DFT results

crystal; space group; case; theory; remark; result
MnReSb8; P1, triclinic; -; MACE-MPA-0 (machine-learned potential); -; elastic Debye temperature 211.5 K
InGaAlAs3; P63mc; (10-10) surface, 10.6 Å film; DFT-LDA; -; computed band gap 0.77 eV
InSnPBr; R3m, rhombohedral; neutral tin-on-phosphorus antisite defect, 28-atom cell; DFT (PBEsol); -; density of states within about 0.4 eV of the Fermi level 0.372 states/eV per atom
MnP-type NiSi; Pnma, orthorhombic; -; SCAN; -; density of states within about 0.2 eV of the Fermi level 0.231 states/eV per atom
YScGeSiO7; P1, triclinic; -; DFT (PBE); -; electron effective mass 0.55 m_e
Li3Al2GaO6; P31m, trigonal; (10-10) slab, 13.9 Å film; PW91; -; electron affinity 4.18 eV
CdZnTe2; R3m; (11-20) surface, 6.8 Å film; PW91; -; electron affinity 3.74 eV
Ag2Al3; C2/m, monoclinic; (0 0 1) slab, 10.0 Å film; RPBE; doubtful: it includes the strain energy of another functional's geometry; surface energy 0.90 J/m2